Calculated properties

Compound; Space group; Case; Theory; Result; experimental value
CrSi2; Fddd; applied [010]–[100] shear of +1.12%; PBE0-1/3; "onset of the high-absorption region (α ≥ 10/μm) 2.436 eV; R(589 nm) 44.84 %; refractive index at a wavelength of 589 nm 5.053; k at 589 nm 0.014; refractive index at a wavelength of 193 nm 4.464; k at 193 nm 2.805"; CrSi2 (P6222): refractive index 0.314 (at 112.7 nm, polycrystalline film, synchrotron ellipsometry)
Hf2O8Pb2Zr; C2/m; -; MGGAC; "onset of the high-absorption region (α ≥ 10/μm) 4.324 eV; R(589 nm) 13.52 %; refractive index at a wavelength of 589 nm 2.163; k at 589 nm 0.000; refractive index at a wavelength of 193 nm 2.567; k at 193 nm 1.230"; -
HfI2O; R3m; at 1.5 GPa; PBE0; "onset of the high-absorption region (α ≥ 10/μm) 3.961 eV; R(589 nm) 21.25 %; refractive index at a wavelength of 589 nm 2.710; k at 589 nm 0.000; refractive index at a wavelength of 193 nm 2.066; k at 193 nm 1.375"; -
AgBaHfLiS4; P-42c; -; MS1; "onset of the high-absorption region (α ≥ 10/μm) 2.938 eV; R(589 nm) 19.43 %; refractive index at a wavelength of 589 nm 2.576; k at 589 nm 0.018; refractive index at a wavelength of 193 nm 1.981; k at 193 nm 1.562"; -
Na2S4TaV; P-62m; -; r²SCAN; "onset of the high-absorption region (α ≥ 10/μm) 1.386 eV; R(589 nm) 40.11 %; refractive index at a wavelength of 589 nm 2.759; refractive index at a wavelength of 193 nm 2.161; k at 193 nm 1.610"; -
PbLaAgSe3; P21/m; -; r²SCAN; "onset of the high-absorption region (α ≥ 10/μm) 2.420 eV; R(589 nm) 33.28 %; refractive index at a wavelength of 589 nm 3.714; k at 589 nm 0.211; refractive index at a wavelength of 193 nm 1.439; k at 193 nm 1.737"; -
Lu2Te3; R-3m; -; HSE06+D3(BJ); "onset of the high-absorption region (α ≥ 10/μm) 2.579 eV; R(589 nm) 28.03 %; refractive index at a wavelength of 589 nm 3.250; k at 589 nm 0.004; refractive index at a wavelength of 193 nm 1.766; k at 193 nm 1.642"; -
HINa2; P4/mmm; -; HSE06; "onset of the high-absorption region (α ≥ 10/μm) 4.372 eV; R(589 nm) 7.979 %; refractive index at a wavelength of 589 nm 1.787; k at 589 nm 0.000; refractive index at a wavelength of 193 nm 1.748; k at 193 nm 0.601"; -